Within PBEsol, iridium-site indium (In<sub>Ir</sub>) in NiCo<sub>5</sub>Ir (I4mm, tetragonal) (1 in 5) is found to have a substitution energy E<sub>sub</sub> of 0.23 eV. Within HSEsol, a sheet of HPbOI is found to have a computed largest energy gap near the Fermi level of 3.330 eV and a computed occupied-unoccupied gap of 3.330 eV. Within RPA@PBEsol, Ru<sub>3</sub>Ni<sub>5</sub> (Amm2, orthorhombic) (remark: doubtful: it includes the strain energy of another functional's geometry) is found to have an enthalpy of mixing ΔH<sub>mix</sub> with respect to pure P63/mmc ruthenium and P63/mmc nickel of 125.8 meV per atom. Hf<sub>3</sub>N (P6<sub>3</sub>22, hexagonal) was studied in LDA, where its electronic density of states near the Fermi level (within about 0.4 eV) equals 0.567 states/eV per atom.